formula & system & functional & remark & result \\
\hline
amorphous In-Ga-O with In:Ga = 1:1 & O atom (bonded to 2 In and 1 Ga; to 3 In and 1 Ga without the defect; 3.69 Å from the defect) at interstitial H (charge -1; as a hydroxyl; nearest metals Ga at 2.4 Å, Ga at 2.6 Å, Ga at 2.6 Å, In at 2.7 Å and In at 3.4 Å) & LAK on r2SCAN geometries & such values missed their lab check; a learned potential made the glass; metals trap two of the electrons, and in HSE06 such forms are almost never as stable as charge +1 & quadrupole coupling C_Q of ¹⁷O 5.21 MHz \\
(0001) face of bare cobalt & ordered monolayer of the phosphonic acid C11H26NO3P (R-PO(OH)2 → RPO3H* + ½ H2, R = 11-aminoundecyl), Γ = 3.17 molecules nm⁻², 1/cell & rev-vdW-DF2 & this kind of calculation missed its lab check; such changes were mostly too negative & change in work function on coating -1.61 eV \\
SiH(CH$_{3}$)$_{3}$ + SiCl(CH$_{3}$)$_{3}$ → SiHCl(CH$_{3}$)$_{2}$ + Si(CH$_{3}$)$_{4}$ (gas-phase ligand exchange) & - & transition-state theory with Eckart tunneling on ωB97M-V//ωB97X-D3(BJ) & not checked against measurements & log10 of the rate constant in cm³ molecule⁻¹ s⁻¹ (100 °C, high-pressure limit) -46.7; log10 of the rate constant in cm³ molecule⁻¹ s⁻¹ (200 °C, high-pressure limit) -40.1; log10 of the rate constant in cm³ molecule⁻¹ s⁻¹ (300 °C, high-pressure limit) -35.7; log10 of the rate constant in cm³ molecule⁻¹ s⁻¹ (400 °C, high-pressure limit) -32.7 \\
monoclinic Ga$_{2}$O$_{3}$ & pair made of Ga-site Be and O-site C (BeGa–CO), lowest-energy configuration for each charge state & HSE & not checked against measurements & change in formation energy at a hydrostatic volume change of -1.5% (charge +1, Fermi level at the valence band top) 64 meV; change in formation energy at a hydrostatic volume change of +1.5% (charge +1, Fermi level at the valence band top) -76 meV; change in formation energy at -2% biaxial strain in the (001) plane (charge +1, Fermi level at the valence band top) 18 meV; change in formation energy at +2% biaxial strain in the (001) plane (charge +1, Fermi level at the valence band top) -17 meV; change in formation energy at -1% strain under uniaxial stress along [100] (charge +1, Fermi level at the valence band top) 4 meV; change in formation energy at +1% strain under uniaxial stress along [100] (charge +1, Fermi level at the valence band top) -9 meV \\